Calculated properties

At the DFT (r2SCAN) level, ZnSiN2 in I-42d shows a maximum longitudinal piezoelectric stress coefficient of 0.45 C m⁻², a piezoelectric coefficient d$_{33}$ maximized over crystal orientation of 1.3 pC/N, a largest piezoelectric shear constant d of 2.4 pC/N, a magnitude of the hydrostatic piezoelectric coefficient d$_{h}$ of 0.0 pC/N, a max. longitudinal piezo voltage constant g of 15.4 mV m/N and a maximum thickness-mode electromechanical coupling coefficient k_t² of 0.6 %.

According to DFT (r2SCAN), AgPdInO$_{4}$ in Imma, No. 74 has a root-mean-square displacement of indium atoms along a at 298 K of 0.087 Å, a b-axis RMS displacement of In at 298 K of 0.077 Å, a root mean square atomic displacement (In, ∥ c, 298 K) of 0.080 Å, a root-mean-square displacement of oxygen atoms along a at 298 K of 0.082 Å, a b-axis RMS displacement of O at 298 K of 0.085 Å and a root mean square atomic displacement (O, ∥ c, 298 K) of 0.083 Å.

According to r²SCAN+rVV10, Tl3Ca2USe6 in C2/m, monoclinic (300 K) has a κ$_{ph}$ ∥ a of 0.97 W/(m K), a lattice thermal conductivity along the b axis of 0.93 W/(m K) and a lattice thermal conductivity κ$_{l}$ in the c direction of 0.83 W/(m K).

According to HSE06+SOC, holes in AgCd2InS4 in I-42m has a peak thermoelectric power factor per relaxation time at room temperature for a thermopower magnitude of 100 μV/K or more of 14 ×10¹⁰ W/(m K² s).

At the DFT (r2SCAN) level, lead zirconate titanate 50/50 in P4mm, No. 99 shows an α$_{V}$/3 at room temperature of 3.2 ppm/°C, a fully quasi-harmonic thermal expansion coefficient at room temperature of 3.7 ppm/°C, a mode-averaged Grüneisen parameter ⟨γ⟩ at room temperature of 0.37, a thermal pressure slope α$_{V}$·K$_{T}$ at room temperature of 0.92 MPa/K, a zero-point volume expansion of 0.31 % of volume and a V(300 K) of 13.85 Å3/atom.

According to r²SCAN and r²SCAN+rVV10, Mg$_{2}$Cd$_{3}$TeS$_{4}$ in I$\bar{4}$m2, No. 119 has a largest linear electro-optic coefficient of 2.06 pm/V, a maximum electro-optic figure of merit n³r of 24.4 pm/V and a highest n³r normalized by the relative permittivity in the field direction of 2.97 pm/V.

According to r²SCAN+U, La$_{4}$MnSi$_{3}$O$_{13}$ in P6$_{3}$, No. 173 has a F$_{vib}$ including zero-point energy at 50 K of 73 meV per atom, a F$_{vib}$ including zero-point energy at 100 K of 71 meV per atom, a F$_{vib}$ including zero-point energy at 200 K of 62 meV per atom, a F$_{vib}$ including zero-point energy at 298 K of 45 meV per atom, a F$_{vib}$ including zero-point energy at 600 K of -42 meV per atom and a F$_{vib}$ including zero-point energy at 1000 K of -212 meV per atom.

According to DFT (r2SCAN), CsTlO$_{2}$ in R$\bar{3}$m, No. 166 (calculated at 300 K) has a lattice thermal conductivity along the a axis within a single 100 nm grain of 3.2 W/(m K), a b-axis κ$_{ph}$ within one 100 nm crystallite of 3.2 W/(m K) and a lattice thermal conductivity along the c axis within a single 100 nm grain of 1.8 W/(m K).